Crystal  System  Functional  Remark  Result
CHC(ads) → C2(ads) + H(ads) on the Mo(111) surface  -  r2SCAN+rVV10//rev-vdW-DF2  not checked against measurements  reaction energy with each species adsorbed separately -0.37 eV
dissociation of BHN(C(CH3)(NCH(CH3)2))(CH(CH3)2)* into BN(C(CH3)(NCH(CH3)2))(CH(CH3)2)* and H* on the Cu(111) surface  -  RPBE//rev-vdW-DF2  not checked against measurements  reaction energy with each species adsorbed separately -0.07 eV
a-Al2O3 (7.2 OH nm⁻²) with adsorbed Mo(C6H6) formed from Mo(C6H6)2 by release of C6H6  reaction Mo(C6H6)* + H2 → Mo(H2)* + C6H6 (with the co-reactant's H-H bond parted), surface cell area 1.11 nm²  optB88-vdW//r2SCAN+rVV10  not checked against measurements; its electronic state is in doubt; one patch of a glass that a learned potential made; the adsorbed product is no minimum; the precursor's own reaction is doubtful; the slab has a lower form  energy of the adsorbed products relative to the separated reactants 0.68 eV; byproduct desorption energy, E_des 0.80 eV
amorphous Si2N2O surface terminated with 1.7 NH2, 3.4 OH and 3.4 NH groups per nm²  reaction N-H* + SiH3Cl → N-SiH3* + HCl, surface cell area 1.18 nm²  HSE06-D3(BJ)//r2SCAN+rVV10  not checked against measurements; its edge-sharing tetrahedra may be unusually reactive; one patch of a glass that a learned potential made; the adsorbed by-product has given its proton to another atom; the slab has a lower form  energy of the adsorbed products relative to the separated reactants -0.62 eV; byproduct desorption energy, E_des 0.95 eV
the reaction TiBr4* + Si* → TiBr3* + SiBr* on Si-terminated C54-TiSi2(111)  -  optB88-vdW//rev-vdW-DF2  this method puts whole depositions too far uphill; the surface itself rearranges  reaction energy with each species adsorbed separately -0.03 eV
CH2CC(ads) → CHCC(ads) + H(ads) on the Ru(10-11) surface  -  optB88-vdW//rev-vdW-DF2  not checked against measurements  reaction energy with each species adsorbed separately -0.12 eV
amorphous HfO2  reaction Hf-O + HF → Hf-F + H-O of one molecule with one Hf-O bond, at one 2.25 Å bond picked as typical, with the attacked Hf bonded to 7 O, and the leaving O to 4 Hf at angles of 94°, 102° and 125° to the bond  PBE0-D3(BJ) on r2SCAN+rVV10 geometries  the same calculation in r2SCAN+rVV10 missed its lab check on reaction energies; a learned potential made the glass; other bonds change too; the search is unsure in glasses with a metal; the molecule splits at another bond first  E(product) − E(empty glass) − E(free molecule) -0.40 eV
Al(N(CH3)2)I* → Al(N(CH3)2)* + I* on the Al-terminated γ-TiAl(110) surface  -  optB88-vdW//rev-vdW-DF2  this method puts whole depositions too far uphill  reaction energy with each species adsorbed separately 0.76 eV
reaction COOH* → CO* + OH* on Si-terminated IrSi(011) (axes b < a < c)  -  RPBE//rev-vdW-DF2  not checked against measurements  reaction energy with each species adsorbed separately -0.92 eV
dissociation of adsorbed Al(C2H5)Cl2 into Al(C2H5)Cl* and Cl* on Al-terminated RuAl(100)  -  optB88-vdW//rev-vdW-DF2  this method puts whole depositions too far uphill  reaction energy with each species adsorbed separately 0.48 eV
the reaction CH3C(O)CHCCH2* → CH3CCHCCH2* + O* on Al/Sc-terminated Al3Sc(111)  -  r2SCAN+rVV10//rev-vdW-DF2  not checked against measurements  reaction energy with each species adsorbed separately -1.53 eV
decomposition of chemisorbed or physisorbed CH2OH to surface-bound HCHO and H on Ni/Si-terminated NiSi(111)  -  RPBE//rev-vdW-DF2  not checked against measurements  reaction energy with each species adsorbed separately -1.00 eV
elementary step CH3CH2CHC* → CH3CHCHC* + H* on the Si-terminated (210) surface of TiSi (cell with b < c < a)  -  optB88-vdW//rev-vdW-DF2  not checked against measurements  reaction energy with each species adsorbed separately 0.00 eV
bare W(110)  reaction Ru(chd)(CO)3 → C9H7O3Ru* + H* (by C-H scission; Ru(chd)(CO)3 = tricarbonyl(1,3-cyclohexadiene)ruthenium), 1.13 nm² cell  RPBE//r2SCAN+rVV10  not checked against measurements  energy of the adsorbed products relative to the separated reactants -2.13 eV
native oxide of molybdenum, modeled as amorphous MoO3 with 4.1 OH per nm²  reaction O-H* + MoCl5 → O-MoCl4* + HCl at a full inhibitor layer of ethanol (bound by EtOH + OH* → C2H5O* + H2O; 3.4 per nm²), less one molecule per cell,, surface cell area 1.46 nm²  r2SCAN+rVV10  not checked against measurements; one patch of a glass that a learned potential made; the separated products may be too high  energy of the separated products relative to the separated reactants -0.75 eV
amorphous SiO2 network averaging 1/6 OH group per Si atom (model stoichiometry Si36O75H6)  reaction Si-OH + H2 → Si-H + H2O of one molecule with one Si-OH bond, at a representative 1.62 Å Si–O bond, with the attacked Si coordinated by 4 O, and the leaving O by 1 H and 1 Si at 116° to that bond  PBE0-D3(BJ) on r2SCAN+rVV10 geometries  the same calculation in r2SCAN+rVV10 missed its lab check on reaction energies; the glass is a bond-switching model  ΔE_rxn (vs. free molecule + empty glass, by-product removed to the gas phase, negative = favourable) 1.04 eV
the reaction Al(CH3)3F* + IrF5* → Al(CH3)2F* + Ir(CH3)F5* on Al/Ir-terminated IrAl(110)  -  optB88-vdW//rev-vdW-DF2  this method puts whole depositions too far uphill  reaction energy with each species adsorbed separately 0.73 eV
dissociation of adsorbed CH2NH into CHNH* and H* on Si-terminated CoSi2(111)  -  r2SCAN+rVV10//rev-vdW-DF2  not checked against measurements  reaction energy with each species adsorbed separately -0.05 eV
dissociation of adsorbed SiBr2I into SiBr2* and I* on Si-terminated Mo3Si(110)  -  r2SCAN+rVV10//rev-vdW-DF2  not checked against measurements  reaction energy with each species adsorbed separately -0.03 eV
decomposition of chemisorbed or physisorbed CH3C(C)N to surface-bound CH3CC and N on Al/Ni-terminated NiAl(110)  -  optB88-vdW//rev-vdW-DF2  not checked against measurements  reaction energy with each species adsorbed separately 0.00 eV
CF3C(O)O(ads) → CF3CO(ads) + O(ads) on the Ir(111) surface  -  optB88-vdW//rev-vdW-DF2  not checked against measurements  reaction energy with each species adsorbed separately 0.33 eV
reaction Rh(acac)* + H* → Rh* + Hacac* on Si-terminated MnP-type RhSi(011) (axes b < a < c)  Hacac: acetylacetone (enol), acac: acetylacetonate  rev-vdW-DF2  this method puts whole depositions too far uphill  reaction energy with each species adsorbed separately 1.29 eV
decomposition of chemisorbed or physisorbed Al(CH2CHCH2)Cl2 to surface-bound Al(CH2CHCH2)Cl and Cl on Al/Co-terminated CoAl(110)  -  RPBE//rev-vdW-DF2  this method puts whole depositions too far uphill  reaction energy with each species adsorbed separately -0.08 eV
reaction Sc(Me-amd)* → Sc* + Me-amd* on Sc/Si-terminated ScSi(010) (axes c < a < b)  Me-amd: N,N'-dimethylacetamidinate  optB88-vdW//rev-vdW-DF2  this method puts whole depositions too far uphill; the program warned about an electronic state  reaction energy with each species adsorbed separately 0.98 eV